[r2SCAN+D3(BJ)] CdI2-type TiTe2: formation energy from the elements = -0.83 eV atom⁻¹; vs measured: formation enthalpy -50.9 kcal/mol
[PBEsol] Au4Pb2As2PSb [Cm]: formation energy from the elements = 0.06 eV atom⁻¹
[PET-OMAD-S (machine-learned potential)] MoReS4 [Pmma], nanosheet, layer count 1 (remark: doubtful: it includes the strain energy of another functional's geometry): formation energy from the elements = -0.68 eV atom⁻¹
[r2SCAN+D3(BJ)] ZrPtS2Se2 [Pm], nanosheet, layer count 1: formation energy from the elements = -0.92 eV atom⁻¹